First-principles data

We ran r²SCAN with HSE06 band edges on a native Lu interstitial in Lu2O3 [No. 206] (in the growth that favours it most) (remark: further charges may be stable) and found that its formation energy with Fermi level in mid gap is 0.29 eV.